Calculated properties

With the RPA on the rivals' mixture (on r²SCAN's orbitals), we obtain for ThCN (C2/m, no. 12) a RPA energy relative to competing phases of 16 meV per atom.